Simulation summary

the gas-phase silylation NiCl2 + Si2Cl6 → Ni(SiCl3)Cl + SiCl4 by ωB97M-V//ωB97X-D3(BJ) (remark: not checked against measurements; spin-contaminated) -> singlet TS enthalpy relative to isolated reactants (T = 298 K) 89.5 kJ/mol
gas-phase ligand exchange Ta((CH3)3CN)(N(CH3)2)3 + Al(CH3)3 → Ta((CH3)3CN)(N(CH3)2)2(CH3) + Al(N(CH3)2)(CH3)2 by PBE0-D3(BJ)//ωB97X-D3(BJ) (remark: not checked against measurements; the saddle lies below the separated products) -> singlet TS enthalpy relative to isolated reactants (T = 298 K) -26.1 kJ/mol
gas-phase conversion of In(CH3)3 to In(CH3CH2O)(CH3)2 via protonolysis by CH3CH2OH with release of CH4 by r²SCAN-D4//ωB97X-D3(BJ) (remark: the same calculation in ωB97M-V missed its lab check on activation energies) -> singlet TS enthalpy relative to isolated reactants (T = 298 K) 9.7 kJ/mol
homogeneous gas reaction in which Rh(CH2CHCH2)(CO)2 oxidatively adds CH4 to afford RhH(CH2CHCH2)(CH3)(CO)2 by ωB97M-V//ωB97X-D3(BJ) (remark: this method missed its lab check on activation energies) -> singlet TS enthalpy relative to isolated reactants (T = 298 K) 156.0 kJ/mol
the gas-phase protolysis Pt(MeCp)(CH3)3 + PH3 → Pt(CH3)3(PH2) + MeCpH, MeCpH: 1-methylcyclopentadiene by r²SCAN-D4//ωB97X-D3(BJ) (remark: the same calculation in ωB97M-V missed its lab check on activation energies; the saddle lies below the separated products) -> singlet TS enthalpy relative to isolated reactants (T = 298 K) 51.6 kJ/mol
the gas-phase oxidative addition MoHCp(CO)2 + CH3CH2I → MoH(C2H5)CpI(CO)2 by PW6B95-D3(BJ)//ωB97X-D3(BJ) (remark: the same calculation in ωB97M-V missed its lab check on activation energies; backside and radical paths weren't searched) -> singlet TS enthalpy relative to isolated reactants (T = 298 K) 15.0 kJ/mol
gas-phase oxidative addition Ru(chd)(CO)2 + H2S → RuH(chd)(SH)(CO)2, chd: 1,3-cyclohexadiene by r²SCAN-D4//ωB97X-D3(BJ) (remark: the same calculation in ωB97M-V missed its lab check on activation energies) -> singlet TS enthalpy relative to isolated reactants (T = 298 K) -35.0 kJ/mol
Al(CH3)2Cl + CH3CH(CH3)OH → Al(CH3CH(CH3)O)(CH3)Cl + CH4 (protonolysis, gas phase) by PW6B95-D3(BJ)//ωB97X-D3(BJ) (remark: the same calculation in ωB97M-V missed its lab check on activation energies) -> singlet TS enthalpy relative to isolated reactants (T = 298 K) -26.3 kJ/mol
gas-phase conversion of BBr2I to BBrI2 via protonolysis by HI with release of HBr by r²SCAN-D4//ωB97X-D3(BJ) (remark: the same calculation in ωB97M-V missed its lab check on activation energies) -> singlet TS enthalpy relative to isolated reactants (T = 298 K) 73.4 kJ/mol
gas-phase protolysis Ru(CH3)Cp(CO)2 + HCl → Ru(CH3)Cl(CO)2 + CpH by PBE0-D3(BJ)//ωB97X-D3(BJ) (ωB97X-V for some structures) (remark: the same calculation in ωB97M-V missed its lab check on activation energies; part of the path wasn't followed, so the barrier may be higher) -> singlet TS enthalpy relative to isolated reactants (T = 298 K) 113.9 kJ/mol
gas-phase reaction Ru(C2H5)Cp(CO)2 + Si(CH3)(OSiH3)3 → Ru(CH3)Cp(CO)2 + Si(OSiH3)3(CH2CH3), second reactant: a molecular model of a methyl; surface modeled: a low-k organosilicate by PBE0-D3(BJ)//ωB97X-D3(BJ) (remark: not checked against measurements; part of the path wasn't followed, so the barrier may be higher) -> singlet TS enthalpy relative to isolated reactants (T = 298 K) 269.8 kJ/mol
gas-phase conversion of Ti(CH3O)2I2 to Ti(CH3O)3I via protonolysis by CH3OH with release of HI by r²SCAN-D4//ωB97X-D3(BJ) (remark: the same calculation in ωB97M-V missed its lab check on activation energies; the saddle lies below the separated products) -> singlet TS enthalpy relative to isolated reactants (T = 298 K) -16.5 kJ/mol